Calculated properties

DFT (r2SCAN) predicts that the Sn_Zn defect (14-fold site) in NbCu₂Zn₃ (P4/mmm) (1 of 12 replaced) has a density of states within about 0.4 eV of the Fermi level of 0.325 states/eV per atom.
MS-PBEl predicts that Pd substituting for Pt in Fe3Pt (Pm-3n) (1 in 8) has a density of states within about 0.4 eV of the Fermi level of 0.545 states/eV per atom, a spin polarisation near the Fermi level of -44.19 %, a net spin moment of the cell of 71.3 μB and a largest spin moment on one atom of 2.849 μB.
r²SCAN+rVV10 gives the neutral Ni_Al defect in Ni₄Cu₃Al (Pmm2) (32 atoms per supercell) a density of states within about 0.4 eV of the Fermi level of 0.866 states/eV per atom.
DFT (r2SCAN) predicts that the neutral V_Ga defect (8-fold site) in Sr₂MgPt₄Ga₃ (P4̄m2) (40 atoms per supercell) has a density of states within about 0.4 eV of the Fermi level of 0.405 states/eV per atom.
DFT-PBEsol gives the neutral V_Sn defect (site 3 of 5) in Ca₃LaSn₁₂ (P4/mmm) (32 atoms per supercell) (remark: doubtful) a density of states within about 0.4 eV of the Fermi level of 0.490 states/eV per atom.
DFT-PBEsol predicts that a neutral As vacancy in CoPd5As (P4/mmm) (28-atom cell) has a density of states within about 0.4 eV of the Fermi level of 0.996 states/eV per atom, a net spin moment of the cell of 0.000 μB and a largest spin moment on one atom of 2.215 μB.
BEEF-vdW gives MnZnGa₂ (P4/mmm) a density of states within about 0.4 eV of the Fermi level of 0.327 states/eV per atom and a largest spin moment on one atom of 2.955 μB.
r²SCAN+SOC predicts that the neutral V_La defect in La₂Ir₄GaAs₃ (P4̄m2) (30 atoms per supercell) has a density of states within about 0.4 eV of the Fermi level of 0.492 states/eV per atom.
mBEEF gives the Cl_S defect (next to 2 Ag and 2 As) in Ag₂AsS₃ (Cm) (1 of 15 replaced) a density of states within about 0.4 eV of the Fermi level of 0.006 states/eV per atom.
vdW-DF2 gives Mg₃In (P6₃/mmc) a density of states within about 0.4 eV of the Fermi level of 0.431 states/eV per atom.
DFT-PBEsol gives a neutral N vacancy (site 4 of 4) in V2W3CN4 (P3m1) (40-atom cell) a density of states within about 0.4 eV of the Fermi level of 0.318 states/eV per atom.
hybrid DFT (HSE06) predicts that the neutral Bᵢ defect in ZrCu₃ (C2/m) (36 atoms per supercell) has a density of states within about 0.4 eV of the Fermi level of 0.593 states/eV per atom.
GFN1-xTB (tight binding) gives WTiMo₂Se₈ (Imm2) a density of states within about 0.4 eV of the Fermi level of 0.396 states/eV per atom.
DFT-PBEsol gives Sb substituting for Mo in A15 Mo3Ge (Pm-3n) (1 in 24) a density of states within about 0.4 eV of the Fermi level of 0.541 states/eV per atom.
TPSS predicts that ordered Ta₀.₅Nb₀.₅W₀.₅Mo₀.₅ (Cmmm) has a density of states within about 0.4 eV of the Fermi level of 0.724 states/eV per atom.
DFT-PBEsol gives the O_N defect (site 6 of 8) in ordered Ta₀.₃₇₅Nb₀.₆₂₅N (P3m1) (dopant: O, 12.5%) a density of states within about 0.4 eV of the Fermi level of 0.215 states/eV per atom.
DFT (r2SCAN) gives CoPdNi₂Si₄ (Pm) a density of states within about 0.4 eV of the Fermi level of 0.267 states/eV per atom.
DFT-PBEsol predicts that a neutral Nb vacancy (site 1 of 5) in Nb14MoIn (P4/mmm) (32-atom cell) has a density of states within about 0.4 eV of the Fermi level of 1.085 states/eV per atom.
TASK gives TaN (P-62m) a density of states within about 0.4 eV of the Fermi level of 0.089 states/eV per atom.
r²SCAN+SOC predicts that the Se_Te defect in Hf₃Te (P1) (1 of 8 replaced) has a density of states within about 0.4 eV of the Fermi level of 0.607 states/eV per atom.
DFT-PBEsol gives Al substituting for As in Pt5ZnAs (P4/mmm) (1 in 4) a density of states within about 0.4 eV of the Fermi level of 0.574 states/eV per atom.
DFT (r2SCAN) predicts that the neutral V_N defect (next to 4 Al) in ordered Ga₀.₅Al₁.₅NAs (Pm) (32 atoms per supercell) has a density of states within about 0.4 eV of the Fermi level of 0.102 states/eV per atom.
r²SCAN+D3(BJ) predicts that Mo substituting for Ta in TaS2 (R-3m) (1 in 8) has a density of states within about 0.4 eV of the Fermi level of 0.471 states/eV per atom.
DFT (r2SCAN) predicts that Zn substituting for In (3-fold site) in Ba3In5 (P63/mmc) (1 in 20) has a density of states within about 0.4 eV of the Fermi level of 0.480 states/eV per atom.
r²SCAN+rVV10 gives the Co_Al defect (site 1 of 3) in TaRh₄Al₅ (P4/mmm) (1 of 20 replaced) a density of states within about 0.4 eV of the Fermi level of 0.284 states/eV per atom, a spin polarisation near the Fermi level of -3.56 %, a net spin moment of the cell of 2.586 μB and a largest spin moment on one atom of 2.141 μB.
r²SCAN+SOC predicts that the neutral V_Sc defect in ScRhPt₂ (P4/mmm) (32 atoms per supercell) has a density of states within about 0.4 eV of the Fermi level of 0.821 states/eV per atom.
rev-vdW-DF2 gives HfRhAl (Pnma) a density of states within about 0.4 eV of the Fermi level of 0.484 states/eV per atom.
DFT (r2SCAN) gives Ge substituting for In in La6In2NF (Fm-3m) (1 in 8) a density of states within about 0.4 eV of the Fermi level of 0.726 states/eV per atom.
DFT (r2SCAN) gives the neutral V_In defect (site 1 of 5) in MgIn₁₂Sn₃ (P4/mmm) (32 atoms per supercell) a density of states within about 0.4 eV of the Fermi level of 0.427 states/eV per atom.
optPBE-vdW gives the Pd_Ni defect (site 2 of 2) in CoPt₄Ni₂Cu (P4mm) (dopant: Pd, 12.5%) a density of states within about 0.4 eV of the Fermi level of 1.232 states/eV per atom, a spin polarisation near the Fermi level of -31.21 %, a net spin moment of the cell of 16.51 μB and a largest spin moment on one atom of 1.871 μB.
hybrid DFT (HSE06) gives Ca₂Au₄Zn₃Sn (P4̄m2) a density of states within about 0.4 eV of the Fermi level of 0.316 states/eV per atom.
BEEF-vdW predicts that Au₂Cu₁₃ (P1̄) has a density of states within about 0.4 eV of the Fermi level of 0.278 states/eV per atom.